| Crystal | Symmetry | System | Method | Remark | Result |
|---|---|---|---|---|---|
| Mg2HgS3 | Fdd2 | at 300 K | r2SCAN | - | intragrain lattice thermal conductivity along a for a grain size of 100 nm 1.4 W/(m·K); κL along b in a single 100 nm grain 1.0 W/(m·K); lattice thermal conductivity κL of an individual 100 nm crystallite along the c axis 1.3 W/(m·K) |
| koettigite (Zn3(AsO4)2·8H2O) | - | - | r2SCAN+rVV10 and r2SCAN | - | Raman shift of the strongest line 3206 cm⁻¹; Raman peak area percent (strongest line) 12; Raman scattering efficiency of the most intense mode 62 ×10⁻⁹ per cm per sr; spectrally integrated Raman efficiency (all bands) 520 ×10⁻⁹ per cm per sr; average ion-clamped dielectric constant 2.81 |
| double perovskite Mn2FeSbO6 | - | - | HSE06 | - | ε_inf 4.76; refractive index 2.18; optical birefringence 0.044; below-gap reflectance 0.138; clamped-ion polarisability 14.4 Å³ per formula unit |
| grumiplucite (Bi2HgS4) | C2/m | holes | r2SCAN+SOC | The undoped crystal's own electrons and holes change the coefficient by 10 μV/K or more up to 10¹⁸ per cm³ at 900 K, and the second set's often at heavier doping and lower temperature too. Those values hang on the gap, and on giving electrons and holes the same relaxation time. r2SCAN usually makes a gap too narrow. HSE06 gives these bands a gap of 1.35 eV | S at carrier concentration 1e+18 cm⁻³ and T = 600 K 630 μV/K; S at carrier concentration 1e+19 cm⁻³ and T = 600 K 435 μV/K; S at carrier concentration 1e+20 cm⁻³ and T = 600 K 258 μV/K; S at carrier concentration 1e+21 cm⁻³ and T = 600 K 139 μV/K |